DFT results

## double perovskite Sr₂AlSbO₆, neutral Sb monovacancy, 40-atom supercell
B3LYP results
computed maximum bandgap in the neighbourhood of the Fermi energy: 3.235 eV
largest local spin magnetic moment μ_spin: 0.563 μB

## Ta₂W₂VC₅(110) surface (space group I4/mmm), 4.4 Å thick
HSE06 results
computed bandgap energy: 0.00 eV

## Pt₂Ni₁₂Si₇ (space group P-6), Co at the Ni position (site 4 of 4), dopant: Co, 8.33%
HSE06 results
remark: doubtful: the cell isn't fully relaxed
electronic DOS in a window of about ±0.4 eV centered on the Fermi energy: 0.202 states/eV per atom
spin polarization around the Fermi energy: -6.07 %
total spin magnetic moment of the cell: 1.746 μB
largest local spin magnetic moment μ_spin: 1.876 μB

## PbCdSnTe₃(100) surface (space group Imm2), 6.6 Å thick
PBEsol results
remark: doubtful
electronic DOS in a window of about ±0.2 eV centered on the Fermi energy: 0.349 states/eV per atom

## Y₂Zn₂Al(100) surface (space group P4/mbm), 6.9 Å thick
PBEsol results
specific surface energy: 1.31 J/m^2

## Pb₂SnSe₂Te (space group P-3m1), Bi at the Te position, 1 in every 4 substituted
PET-OMAD-S (machine-learned potential) results
energy of substitution: 1.20 eV

## LaZn₄ (space group Cmcm), neutral Zn monovacancy (site 3 of 3), 30-atom supercell
optB88-vdW results
electronic DOS in a window of about ±0.4 eV centered on the Fermi energy: 0.656 states/eV per atom

## Sr₂Pt₂InSn₃(010) surface (space group Cm), 8.9 Å thick
PET-MAD-S 1.6 (machine-learned potential) results
specific surface energy: 0.92 J/m^2